DFT results

| formula | space group | case | functional | result |
|---|---|---|---|---|
| ordered Sn₀.₂Ge₀.₈Se | No. 71 | - | LAK | calculated energy gap 0.00 eV |
| TiW₂Al₆ | No. 21 | at 12 GPa | HSE06 | calculated energy gap 0.00 eV |
| Zn₂RhAl₃ | No. 166 | at 10 GPa | r2SCAN | B_0 154 GPa |
| Zn2PN3 | Cmce | - | LDA | reciprocal of the direction-averaged inverse hole effective mass 1.178 mₑ |
| WCr₁₀ | No. 12 | - | r2SCAN | length of lattice vector a 9.051 Å; b lattice parameter 2.871 Å; c 10.35 Å; ρ_calc 9.008 g/cc; mean distance to the closest neighbouring atom 2.453 Å; lattice angle β of the conventional cell 105.2 deg |
| ErTi₃N₄ | No. 194 | - | PBEsol | cell volume per atom 10.2 Å³ per atom |
| Y₂PdMn₃Ga₄ | No. 115 | - | r2SCAN | isotropic aggregate V_S 2.052 km s⁻¹; Debye temperature derived from elastic moduli 259.4 K |
| C₁₈H₁₀Br₂O₂S₂ | No. 14 | - | r2SCAN+D3(BJ)-ATM | m_e* 1.49 mₑ |
| Al2Zr2TeSe | P4mm | +1% biaxial strain in the (110) plane | r2SCAN | length of lattice vector a 4.545 Å; c 6.419 Å; ρ_calc 5.549 g/cc; mean distance to the closest neighbouring atom 2.699 Å; shortest center-to-vertex distance in the Se coordination polyhedron 2.568 Å; maximum first-shell Se–neighbour separation r_max 3.257 Å |
| Cu₂SnSe₂Te | No. 36 | at 0.5 GPa | PET-OMat-S (machine-learned potential) | cell volume per atom 25.4 Å³ per atom |
| Nb₃WCo₂Ge₃ | No. 38 | - | HISS | net magnetic moment μ 0.16 Bohr magnetons per atom |
| Zr2Ta3Cr | R-3m | - | PET-OMat-S (machine-learned potential) | elastic tensor component C44 38.66 GPa; Poisson's ratio (Voigt–Reuss–Hill average) 0.362; v_L (polycrystal) 4.258 km s⁻¹; isotropic aggregate V_S 1.982 km s⁻¹; Debye temperature derived from elastic moduli 248.6 K |
| Ag₂PbSiSe₂Te₂ | No. 5 | - | r2SCAN | m_e* 0.43 mₑ |
| H₆SeSBr₂ | No. 160 | +1% biaxial strain in the (0001) plane | TASK | calculated E_g (direct) 5.561 eV |
| La2FeRhGe4 | Amm2 | +0.75% biaxial strain in the (010) plane | r2SCAN | cell volume per atom 20.1 Å³ per atom |
| LaPd4Al3 | C2/m | +1% biaxial strain in the (0001) plane | PET-OMat-S (machine-learned potential) | energy relative to the unstrained structure 2.141 meV atom⁻¹; average of the two in-plane principal stresses (tension taken as positive) 1.877 GPa |